First-principles data

Crystal	Space group	Case	Theory	Remark	Result
aqueous [Co(C2H3N3)(H2O)5]²⁺	-	octahedral, quartet, ligand bound by 1 ring N, protonated at ring N; ligand, in any protonation state: 1,2,4-triazole	ωB97M-V/SMD//B3LYP-D4 with 12 explicit outer waters	-	net IAO charge on the outer-sphere waters 0.51 e
GaN (wurtzite), Be content 16.7% and Si content 16.7% of cation sites	-	stress-free, one quasi-random Ga32Be8Si8N48 cell	r2SCAN+rVV10	-	(Z*<sub>11</sub> + Z*<sub>22</sub>)/2 of Ga, mean, with axis 3 along c 2.62 e; mean Z*<sub>33</sub> of Ga (3 ∥ c) 2.76 e; (Z*<sub>11</sub> + Z*<sub>22</sub>)/2 of Be, mean, with axis 3 along c 1.84 e; mean Z*<sub>33</sub> of Be (3 ∥ c) 1.91 e; (Z*<sub>11</sub> + Z*<sub>22</sub>)/2 of Si, mean, with axis 3 along c 3.15 e; mean Z*<sub>33</sub> of Si (3 ∥ c) 3.29 e
the aqueous cleavage of the Si-O bond of Si(OSiH3)2(CH3)-OSiH3 (a cluster model of a low-k organosilicate) by OH⁻ with N(CH3)4⁺	-	3 further explicit waters, etchant at 1 mol/L, its parts already together, associative path	PBE0-D3(BJ)/SMD//B3LYP-D4	this method missed its lab check; the change with temperature is unreliable	log10 of the Eyring rate constant per bond (s⁻¹) at 80 °C and 1 M preassociated etchant 2.2
a-In–Ga–Zn–O with cation ratio In:Ga:Zn = 3:1:2	-	O atom (bonded to 1 In and 2 Zn; 3.13 Å from the defect) at interstitial H (charge +1; as a hydroxyl; nearest metals Ga at 2.7 Å, In at 2.8 Å, In at 2.8 Å, In at 2.8 Å and Zn at 2.9 Å)	DFT-r2SCAN	not checked against measurements; a learned potential made the glass; includes a lasting rearrangement of the glass; without the cell's charged background, about 0.2 eV higher per unit of positive charge; with the core hole its sign may differ	initial-state O 1s core-level binding energy shift relative to the O average in the defect-free film 0.06 eV; initial-state O 1s core-level binding energy shift relative to the same atom in the defect-free structure 0.02 eV
SiO<sub>2</sub> (amorphous)	-	reaction Si-O + HF → Si-F + H-O of one molecule with one Si-O bond, at one 1.62 Å bond picked as typical, with the attacked Si bonded to 4 O, and the leaving O to 2 Si at an angle of 128° to the bond	r2SCAN+rVV10	not checked against measurements; a learned potential made the glass	energy of the molecular precursor state relative to the gas-phase molecule plus the empty glass -0.40 eV
short-circuited Mo(110)/Pca2_1-Hf<sub>0.5</sub>Zr<sub>0.5</sub>O<sub>2</sub>(001)/Mo(110) heterostructure	-	8 cation planes thick, ordered alloy, bcc Mo strained to fit the film, abrupt single-domain model, polarization counted from cubic fluorite	r2SCAN+rVV10	not checked against measurements	algebraically smaller principal strain of the electrode made commensurate with the film (compression negative) 0.7 %; electrode ε<sub>1</sub> (higher principal value, matched to film, tensile +) 2.6 %
SiH<sub>4</sub>/bixbyite-Y<sub>2</sub>O<sub>3</sub>(111) (clean surface)	-	coverage 0.52 per nm², intact	r2SCAN+rVV10	-	net charge of the adsorbed species by Bader partitioning 0.02 e; adsorption-induced vacuum level shift 0.50 eV
gas-phase reaction SeCl(NEt2) → SeCl + NEt2	-	-	r2SCAN-D4//PBE0-D3(BJ)	not checked against measurements	enthalpy of bond dissociation at 298 K 213.2 kJ/mol
the reaction Al(C2H5)2Cl* → Al(C2H5)2* + Cl* on Al-terminated RuAl(100)	-	-	rev-vdW-DF2	this method missed its lab check; the saddle has no imaginary mode on a rigid slab; the top lies below the separated reactants or products	activation barrier relative to the adsorbed reactant 0.53 eV; saddle-point energy with respect to the gaseous reactant -1.42 eV
gaseous GeMe3I	-	name: iodotrimethylgermane	r2SCAN-D4//ωB97X-D3(BJ)	not checked against measurements	ionisation energy (vertical) 8.79 eV; adiabatic IE 8.62 eV; adiabatic electron affinity (anion is a weakly bound complex of fragments) 0.23 eV
cubic elemental rhodium (Rh)	Fm-3m	in tension along [100], other stresses relaxed	DFT-r2SCAN	run without spin, though a magnetic state lies lower at the highest stress	length of the most stretched Rh–Rh bond at 0% tensile strain 2.687 Å; length of the most stretched Rh–Rh bond at 1% tensile strain 2.697 Å; length of the most stretched Rh–Rh bond at 2.5% tensile strain 2.711 Å; length of the most stretched Rh–Rh bond at 5% tensile strain 2.738 Å; length of the most stretched Rh–Rh bond at 7.5% tensile strain 2.765 Å; length of the most stretched Rh–Rh bond at 10% tensile strain 2.793 Å
gaseous MnS2⁻	-	anion of: manganese disulfide	ωB97M-V//ωB97X-D3(BJ)	spin-contaminated	ground-state multiplicity 5
aq. reaction producing GeF<sub>3</sub>(GeH<sub>3</sub>) + GeH<sub>4</sub> from HF + GeF<sub>2</sub>(GeH<sub>3</sub>)<sub>2</sub>	-	undissociated molecules at 1 mol/L in pure water, no explicit solvent	ωB97M-V/SMD//B3LYP-D4	checked against only a few measurements; the continuum hydrates HF too weakly	reaction free energy at 25 °C -44.2 kJ/mol; electronic energy difference ΔE<sub>el</sub> (products minus reactants) -35.2 kJ/mol
aq. reaction producing SiH<sub>2</sub>F(SiH<sub>3</sub>) + H<sub>2</sub> from HF + Si<sub>2</sub>H<sub>6</sub>	-	undissociated molecules at 1 mol/L in pure water, no explicit solvent	DLPNO-CCSD(T)/CBS//B3LYP-D4 plus ωB97M-V/SMD solvation	checked against only a few measurements; the continuum hydrates HF too weakly	reaction free energy at 25 °C -79.2 kJ/mol
a-Al<sub>2</sub>O<sub>3</sub>/a-In<sub>3</sub>GaZn<sub>2</sub>O<sub>8</sub> stack	-	O atom (bonded to 1 H at 0.98 Å, 1 Zn at 2.13 Å and 2 In at 2.20 to 2.32 Å; bonded to the added H; 7.3 Å into the amorphous In3GaZn2O8 from the interface) at an O vacancy with added 2 H (charge +4; 5.7 Å into the amorphous In3GaZn2O8 from the interface) in a stack	PBEsol ΔSCF on HSE06 geometries	atoms' shifts narrowly missed their lab check; one small model of the interface; includes a wider rearrangement of the stack; the passivant doesn't stay bonded at the defect; the defect has rebonded away from its first site	O 1s core-level shift (CLS) referenced to the same atom in the defect-free cell 2.77 eV; initial-state contribution to the O 1s core-level shift relative to the same atom without the defect 2.38 eV; final-state contribution to the O 1s core-level shift relative to the same atom without the defect 0.39 eV
α-Al<sub>2</sub>O<sub>3</sub>(0001) (hydroxylated, 15.3 μ-OH/nm²)	-	ordered monolayer of the aminosilane C14H16F17NSi (O-H* + R-SiMe2(NMe2) → O-SiMe2R* + HNMe2, R = 1H,1H,2H,2H-perfluorodecyl), 3.41 molecules per nm², 2 per cell	optB88-vdW on rev-vdW-DF2 geometries	not checked against measurements	reaction energy per molecule relative to the uncoated surface and gas-phase molecules (negative = favorable) 0.35 eV